{"formula": "a-HfO2 slab with 6.7 surface OH per nm²", "case": "reaction [C3H4F3S]* + HfCl4 → Cl* + [C3H4F3S]HfCl3 at a full inhibitor layer of CF3C2H4SH (bound by CF3C2H4SH + OH* → C3H4SF3* + H2O; 3.3 per nm²), surface cell area 1.19 nm², p = 10 Pa", "xc": "transition-state theory on ωB97M-V//r²SCAN+rVV10", "remark": "not checked against measurements; from a constrained structure, not a true saddle; in the adsorbed product the ligand only bridges to the surface; one patch of a glass that a learned potential made; the constraint may raise the top; the products lie above the transition state; the separated products may be too high; with estimated vibrations", "log10 of net reaction events per site per second at 150 °C, disregarding competing reactions": 0.7, "log10 of net reaction events per site per second at 250 °C, disregarding competing reactions": 3.4, "log10 of net reaction events per site per second at 350 °C, disregarding competing reactions": 3.3}
{"formula": "bare TiN(100) surface", "case": "reaction GaCl3 → GaCl2* + Cl* at a full inhibitor layer of butanethiol (bound by BuSH → C4H9S* + ½ H2; 5.6 per nm²), A = 1.78 nm² per cell", "xc": "r²SCAN+rVV10", "remark": "not checked against measurements; from a constrained structure, not a true saddle; the inhibitors move aside, over an unknown barrier; the reference layer relaxed to a lower form; the top may be a constrained point on the way into the layer", "energy of the transition state with respect to the separated reactants [eV]": 1.02, "TS energy on the inhibited surface relative to that on the uninhibited surface, each at its best site [eV]": 4.07}
{"formula": "bare W(110)", "case": "(cyclopentadienyl)tris(dimethylamido)zirconium adsorbed on a full inhibitor layer of (dimethylamino)trimethylsilane (bound by SiMe3(NMe2) → SiC5H14N* + ½ H2; 2.0 per nm²), less one molecule per cell,, 1.48 nm² cell, gas at 10 Pa", "xc": "transition-state theory on optB88-vdW//r²SCAN+rVV10", "remark": "not checked against measurements; with estimated vibrations", "log10 of the equilibrium fractional coverage by the intact molecule at 250 °C, ignoring reactions": -2.0}
{"formula": "Cl-terminated α-cristobalite SiO2(101) (4.9 Cl/nm²)", "case": "reaction MoCl5 → MoCl4(Cl)* + Cl* (in which the surface's Si-Cl bond parts, with what it took from the surface in brackets), A = 1.63 nm² per cell", "xc": "optB88-vdW//r²SCAN+rVV10", "remark": "not checked against measurements", "ΔE_rxn (separated reactants → adsorbed products) [eV]": -0.53}